surface reaction SiI3N(C(CH3)(NCH3))(CH3)(ads) → SiI2N(C(CH3)(NCH3))(CH3)(ads) + I(ads) on NiSi2(111) with Si termination by harmonic transition-state theory on optB88-vdW//rev-vdW-DF2 (remark: the same calculation in rev-vdW-DF2 missed its lab check on barriers; a lower, chelated state may have been missed) => log10(kf/s⁻¹) at 200 °C 12.5, log10(kf/s⁻¹) at 300 °C 12.5, log10(kf/s⁻¹) at 400 °C 12.5